DFT results

According to r²SCAN+rVV10, SiMe4 adsorbed on Si(111), with one H on each top Si atom (coverage 0.87 per nm², intact) has a shortest non-bonded adsorbate H to surface H distance of 2.45 Å.

At the r²SCAN+rVV10 level, H2O adsorbed on H-terminated 4H-SiC(0001), with one H on each top Si atom (1.02 intact molecules per nm²) shows a shortest non-bonded adsorbate H to surface H distance of 2.04 Å and a largest change in d(O–H) from the free to the adsorbed molecule of 0.002 Å.